According to rigid-ion Morse (force field), BaSr5O6 in P-62m has a shear modulus (Hill average) of 35.19 GPa, a Young's modulus (Hill average) of 90.22 GPa, a highest zone-centre vibration of the computed cell of 515.7 cm⁻¹, an energy of mixing from BaO and SrO in the P63/mmc structure of 9.274 meV/atom, a Poisson's ratio (Hill average) of 0.282 and a longitudinal speed of sound in a polycrystal of 4.707 km/s.